First-principles data

r²SCAN+rVV10 predicts that a top Hf atom (originally bonded to 6 F; already out on the surface, 6.3 Å from its lattice site) carrying 3 C2H5 (the surface has 3 F fewer) on fluorinated ($\bar{1}$11) surface of monoclinic HfO$_2$ with 18.3 F atoms per nm² (in a rebuilt form of the surface, 1.31 nm² cell) (remark: the surface has many rebuilt forms, and lower ones may exist; the surface is metastable, as it has a lower form) has a Bader partial charge on the hafnium atom of 2.43 e, a sum of the Bader charges of the ligands of -1.57 e, a Hf atom outward displacement of 0.08 Å, a length of the shortest bond between Hf and a surface atom of 2.25 Å and a number of surface bonds retained by the Hf atom of 3. r²SCAN+rVV10 predicts that a top Hf atom (originally bonded to 4 O and 3 Cl) carrying 4 CH3COO (the surface has 4 Cl fewer) on HfO$_2$($\bar{1}$11) (monoclinic, chlorinated surface, 9.2 Cl/nm²) (1.31 nm² cell) (remark: includes the strain of a crowded layer) has a Bader partial charge on the hafnium atom of 2.70 e, a sum of the Bader charges of the ligands of -2.79 e, a Hf atom outward displacement of 2.38 Å, a length of the shortest bond between Hf and a surface atom of 2.01 Å and a number of surface bonds retained by the Hf atom of 2. r²SCAN+rVV10 predicts that a top Hf atom (originally bonded to 6 F) carrying 4 NMe2 (the surface has 4 F fewer) on ($\bar{1}$11)-oriented HfF$_4$ surface (1.78 nm² cell) (remark: a state may be metastable) has a Bader partial charge on the hafnium atom of 2.44 e, a sum of the Bader charges of the ligands of -2.12 e, a Hf atom outward displacement of 1.15 Å, a length of the shortest bond between Hf and a surface atom of 2.32 Å and a number of surface bonds retained by the Hf atom of 1.